{"compound": "CuInO2", "space_group": "P4mm", "method": "LDA", "mean density of states in a window of roughly ±0.2 eV centred on EF [states/eV per atom]": 0.298, "average Fermi velocity [10⁵ m/s]": 5.656}
{"compound": "ordered Cd0.25Mg0.75O", "space_group": "#6", "method": "PET-OMat-S (machine-learned potential)", "volume per atom [A^3/atom]": 13.3}